At the MACE-MPA-0 (machine-learned potential) level, oxygen replacing nitrogen (site 1 of 2) in Hf2ZrN2 (R3m) (site fraction 1/14) shows a substitution energy of -1.45 eV.
According to SevenNet-0+D3(BJ) (machine-learned potential), tin replacing lithium in ilmenite-type lithium niobate (site fraction 1/8) has a substitution energy of 2.81 eV.
At the r²SCAN+rVV10 level, arsenic replacing bismuth (site 2 of 4) in GeBi4S7 (Cm) (site fraction 1/12) shows a substitution energy of 0.70 eV.
According to HSE06, magnesium replacing zirconium in c-zirconium(IV) nitride (I-43d) (site fraction 1/12) (remark: doubtful) has a substitution energy of 5.66 eV.
At the PBEsol level, bromine replacing phosphorus (site 2 of 5) in beryllium diphosphide (C2/c) (site fraction 1/32) shows a substitution energy of 1.64 eV.
At the r²SCAN level, tin replacing aluminum in InGaAl2P4 (I-42m) (site fraction 1/16) (remark: doubtful) shows a substitution energy of 2.50 eV.
At the r²SCAN level, tellurium replacing iodine in bismuth selenoiodide (Pnma) (site fraction 1/8) shows a substitution energy of 1.65 eV.
According to r²SCAN, scandium replacing zirconium in Cs2Cu2ZrTe4 (C222) (site fraction 1/4) has a substitution energy of 0.29 eV.